Calculated properties

Crystal  System  Functional  Minimum K–S interatomic distance in charge state +1 [Å]
B1 lead(II) sulfide  point defect K_i  HSE06  2.88